| Crystal | Symmetry | Case | Theory | Remark | Surface energy [J/m2] | expt. |
|---|---|---|---|---|---|---|
| VMn4B3 | I4/mcm, no. 140 | (114)-oriented surface | r2SCAN | - | 2.6 | - |
| Rh2NbAl | P4/mmm | (001) surface | r2SCAN | - | 2.7 | - |
| Nb2Mo2Mn8InAlSn2 | P4/mmm, no. 123 | (100)-oriented surface | r2SCAN | - | 1.5 | - |
| titanium dioxide (TiO2) | Pnma, no. 62 | (011)-oriented surface | r2SCAN | - | 0.5 | TiO2 (rutile, P42/mnm): mean surface energy 2.2 J/m² (calorimetry) |
| BiNi2MoO4NF2 | Cm, no. 8 | (130)-oriented surface | r2SCAN+rVV10 | - | 0.9 | - |
| YZr2NbO8 | I-42m, no. 121 | (100)-oriented surface | r2SCAN | - | 1.6 | - |
| ScMn2GaGe | I4mm | (001) surface | r2SCAN | - | 1.4 | - |
| Nb9PdAs7 | P-6, no. 174 | (12-30)-oriented surface | r2SCAN | perhaps lowered by a distortion | 1.9 | - |